Calculated properties

[r2SCAN ΔSCF on r2SCAN+rVV10 geometries] amorphous Si3N4 with 4.3 F and 4.3 NH per nm², surface Si atom (bonded to 4 N, and to O of the adsorbate; 1.5 Å below the adsorbate-free surface's top heavy atom) beside reacted acetic acid (split into C2H3O2 (on Si) and H (on N)), coverage 0.86 per nm² (remark: its lab check passed, but had no case like this; one small patch, and a learned potential made the glass; the surface is metastable, as it has a lower form; other products may be lower): Si 2p3/2 BE (vs. E_vac of the adsorbate-free surface, one-point calibration to experiment) = 107.40 eV, Si 2p3/2 chemical shift referenced to the substrate's own Si 2p3/2 line = 0.39 eV, ΔBE_initial(Si 2p3/2) vs. substrate peak = 0.33 eV, screening component of the substrate-referenced silicon 2p3/2 binding-energy shift = 0.06 eV